Computed values

Q: What does rev-vdW-DF2 give for CHC on Ir(111) with 3.9 preadsorbed O atoms per nm² (slab area 1.03 × 10⁻¹⁴ cm² per cell)?
A: The minimum adsorbate–surface C–Ir distance is 1.91 Å, the intramolecular C–C bond length of the adsorbed species is 1.35 Å and the C–H bond distance in the adsorbate is 1.09 Å.